Compound, Space group, Method, Magnetic moment per atom [μ_B/atom]
Pd₂AsO₆, #136, r2SCAN, 0.0